Simulation summary

## trigonal MgHgCdSe3 (P3m1, no. 156)
PBEsol results
average volume per atom: 28 Å3/atom

## tetragonal CaAg6Ge2 (P4/mmm, no. 123), +1% (001) biaxial strain
LDA results
computed VBM–CBM gap: 0.0 eV

## tetragonal Ag2CoSnS4 (I-4, no. 82), +1% (001) biaxial strain
MACE-MPA-0 (machine-learned potential) results
strain energy Es: 0.607 meV per atom
half-trace of the in-plane stress tensor (compression negative): 0.425 GPa

## orthorhombic Ag2PbTe3 (Cmc2_1, no. 36)
r²SCAN results
remark: doubtful: it includes the strain energy of another functional's geometry
formation enthalpy: -0.1 eV per atom

## monoclinic Cs2Te5 (C2/m, no. 12), in the unit cell of Rb2Te5
HSE06 results
average nearest-neighbor distance: 3.084 angstrom
average of the 10 shortest interatomic distances from the Cs site: 3.931 angstrom

## tetragonal Ni2P (dinickel phosphide) (I4/mcm, no. 140)
HSE06 results
computed VBM–CBM gap: 0.0 eV
observed: Ni2P (P-62m): band gap = 0 eV (metallic, no gap)

## ZnSb2O6 (P-31m)
PBEsol results
formation enthalpy: -1.5 eV per atom

## orthorhombic LaIrIn2 (Cmcm, no. 63)
r²SCAN results
DOS near EF (about ±0.2 eV): 0.588 states/eV per atom

## Cd3Zn3S2Se4 (Pm), +0.8% biaxial strain in the (001) plane
PET-MAD-S 1.6 (machine-learned potential) results
strain energy Es: 0.976 meV per atom
half-trace of the in-plane stress tensor (compression negative): 0.792 GPa

## orthorhombic Co4RhNiAl6 (Imm2, no. 44), +1% [001] uniaxial strain, lateral dimensions fixed
HSE06 results
computed VBM–CBM gap: 0.0 eV

## triclinic LuSc5Se4S4 (P-1, no. 2)
mBEEF results
remark: doubtful: it includes the strain energy of another functional's geometry
formation enthalpy: -2.0 eV per atom

## TaAu3 (Pmmn)
r²SCAN results
incompressibility: 194 GPa

## Nb3PtO8 (Cm)
PBEsol results
DOS near EF (about ±0.4 eV): 0.214 states/eV per atom

## tetragonal Ru5Mn3 (I4/mmm, no. 139)
LDA results
remark: not the ground state
net spin moment: 0.3 μB per atom

## tetragonal Li2LaSi2 (P4/mmm, no. 123)
r²SCAN results
DOS near EF (about ±0.2 eV): 0.500 states/eV per atom

## D022 VPd3 (I4/mmm)
PBEsol results
formation enthalpy: -0.3 eV per atom